Computed values

[DFT-PBE] hcp Ni, (0001)-oriented surface, slab thickness = 10.2 Å: density of states within about 0.2 eV of the Fermi level = 2.033 states/eV per atom, spin polarisation near the Fermi level = -83.02 %, largest spin moment on one atom = 0.711 μB
[DFT-r2SCAN] Au, (111) film, thickness of about 12 Å, with substitution of the outermost Au by Ni: density of states within about 0.2 eV of the Fermi level = 0.494 states/eV per atom, spin polarisation near the Fermi level = -44.86 %, largest spin moment on one atom = 0.944 μB